First-principles data

bare Cu(111), Cl atom (in ClSn; bonded to Sn, and to 2 Cu of the surface) of reacted SnCl4 (split into Cl2Sn (on Cu) and 2 × Cl (on Cu)), coverage 1.14 per nm² / r²SCAN on r²SCAN+rVV10 geometries (remark: other products may be lower) / ground-state QTAIM charge of Cl: -0.58 e / Cl Bader charge (core-hole state, incl. hole charge): -0.04 e / gain in QTAIM electron population of the adsorbate due to the core hole (exaggerates the charge transfer): 0.66
GaN(0001), with OH on three in four of the top Ga atoms and H2O on the rest, Cl atom (in ClMoO2; bonded to Mo; accepting an H bond from O) of the adsorbed product of the step O-H* + MoO2Cl2 → O-MoO2Cl* + HCl, coverage 0.95 per nm² / r²SCAN on r²SCAN+rVV10 geometries (remark: the slab has an unscreened polarization field; the surface is metastable, as it has a lower form; the product may have lower forms) / ground-state QTAIM charge of Cl: -0.60 e / Cl Bader charge (core-hole state, incl. hole charge): 0.08 e / gain in QTAIM electron population of the adsorbate due to the core hole (exaggerates the charge transfer): 0.24